Simulation summary

La2Fe2Al (Cmmm) | r2SCAN | intraband plasma frequency 2.32 eV | Fermi-surface rms average of vF 2.72 ×10⁵ m/s | ρ·λ 28.0 ×10⁻¹⁶ Ω m² | minimum plasma energy ħω_p 1.50 eV | largest principal plasma frequency 3.29 eV | product of resistivity and electron mean free path along the most favourable axis 15.3 ×10⁻¹⁶ Ω m²
Ba2GaAsN (P21/m) | r2SCAN+rVV10 | intraband plasma frequency 2.30 eV | Fermi-surface rms average of vF 3.69 ×10⁵ m/s | ρ·λ 36.2 ×10⁻¹⁶ Ω m² | minimum plasma energy ħω_p 1.14 eV | largest principal plasma frequency 3.45 eV | product of resistivity and electron mean free path along the most favourable axis 16.5 ×10⁻¹⁶ Ω m²